Simulation summary

hexacoordinate site on the (100) face of ScF3, ligand transfer F* + SiCl2(CH3)2 → Cl* + SiFCl(CH3)2, which hands Cl to a top Sc atom (originally bonded to 6 F), cell area 1.62 nm²
functional: r2SCAN+rVV10
remark: other bonds change too
length of the new Cl-Sc bond in the product: 2.51 Å